DFT results

Calculations on Zn37Mn2PtTe40 in Pm, #6 with r2SCAN+rVV10 yield a density of 5.76 g/cm³, an energy above competing phases of 29 meV/atom, a cohesive energy of 2.70 eV/atom and a states at Fermi level of 0.00 per eV per atom. With r2SCAN+rVV10, we obtain for KNO3 in R-3c, #167 a density of 2.05 g/cm³, an energy above competing phases of 42 meV/atom and a cohesive energy of 3.93 eV/atom. Measurements on KNO3 (Pnma) find a cohesive energy of 1804.1 kJ/mol (enthalpy of atomisation at 298.15 K). Measurements on KNO3 (α, orthorhombic, G0_2, Pnma) find a density of 2.109 g/cm³. Calculations on TlSbO4 in P2/c, #13 with DFT (r2SCAN) yield a density of 8.33 g/cm³, an energy above competing phases of 8 meV/atom and a cohesive energy of 3.90 eV/atom. Calculations on LiAl2SiB3O10 in P-1, #2 (spin-paired calculation) with DFT (r2SCAN) yield a density of 3.57 g/cm³ and a cohesive energy of 6.33 eV/atom. Calculations on CrNbO4 in Cmmm, #65 with r2SCAN+U yield a density of 5.33 g/cm³. With r2SCAN+U, we obtain for α-SrCr2O4 a density of 4.83 g/cm³ and an energy above competing phases of -82 meV/atom. Calculations on Ba3SiO5 in I4/mcm, #140 with DFT (r2SCAN) yield a density of 5.75 g/cm³, an energy above competing phases of -5 meV/atom and a cohesive energy of 5.93 eV/atom. Calculations on Cs3Ta2As4O12I in R-3 with DFT (r2SCAN) yield a density of 4.88 g/cm³, an energy above competing phases of 55 meV/atom and a cohesive energy of 4.96 eV/atom. Calculations on Li2PbZn3O6 in P31m, #157 with r2SCAN+rVV10 yield a density of 5.95 g/cm³, an energy above competing phases of 39 meV/atom and a cohesive energy of 3.98 eV/atom. With DFT (r2SCAN), we obtain for TiVB2C in R-3m a density of 5.07 g/cm³, an energy above competing phases of 39 meV/atom, a cohesive energy of 6.74 eV/atom and a states at Fermi level of 0.34 per eV per atom. With DFT (r2SCAN), we obtain for Sr2MnFe3As4 in P42/mcm a density of 5.66 g/cm³, a cohesive energy of 3.91 eV/atom and a states at Fermi level of 0.101 per eV per atom. With DFT (PBEsol), we obtain for PbHg2Sc3Hf3N5 in P3m1 a density of 10.81 g/cm³ and an energy above competing phases of 53 meV/atom.